DFT results

1. Ni2B2ClF9 (space group #1), intermediate pair: HSE06 (remark: not the ground state; doubtful: it includes the strain energy of another functional's geometry) interaction energy of the pair (negative for attraction) -0.214 eV
2. Nb2Ir2In (space group #127), Sn-for-In substitution, 1 of 6 replaced: PBEsol substitution energy 0.01 eV